HSE06 predicts that FeOCl (Pmmn) has a calculated minimum vertical gap between the valence and conduction bands of 3.36 eV.